Computed values

At the DD-PBE0 on HSE06 geometries level, the complex formed by lutetium replacing hafnium and zirconium replacing hafnium (Lu_Hf–Zr_Hf) in baddeleyite-type HfO2 (charge 0, spin 1/2, about C1 symmetry, nucleus: Hf with 7 O at 2.04 to 2.21 Å, 2.21 Å from the atom with the most spin) (remark: the isotropic part lacks core polarization) shows an A_iso(¹⁷⁷Hf) of -14.2 MHz and an axial part (A∥ − A_iso)/2 of the ¹⁷⁷Hf hyperfine tensor of -0.66 MHz.